| Formula | Symmetry | Functional | Mean atomic volume [Å³ per atom] |
|---|---|---|---|
| LaTlSe2 | R-3m | LDA | 30 |